First-principles data

Calculations on C on O's site next to interstitial H in monoclinic HfO2 (P21/c) (on the O site with 3 Hf neighbours at a mean 2.08 Å, net spin 0 μB at charge +3 and 1 μB at charge +2, in a metastable form at charge +2) with HISS (remark: it has rearranged away from the named sites; one charge is never the lowest (negative U); the host also self-traps holes; such values missed their lab check) yield a classical (Franck-Condon) emission energy for radiative hole capture at charge +2 of 3.96 eV and an E_abs for hole photoemission to the valence band from q = +3 (vertical) of 6.37 eV.